the intermediate in the aqueous cleavage of the Si-C bond of SiF3-C≡CH (a cluster model of a low-k film, as made or after a plasma) by acid hydrolysis with H3O⁺ (3 further explicit waters, etchant at 1 mol/L, associative path; at this point: adduct) was studied in ωB97M-V/SMD//B3LYP-D4, where its Wiberg bond index of the Si–C bond to the leaving group equals 0.73, its charge of the central Si in Knizia's intrinsic atomic orbital scheme equals 1.93 e, its q_IAO(leaving C) equals -0.49 e and its Wiberg index of the Si–O bond just formed equals 0.66.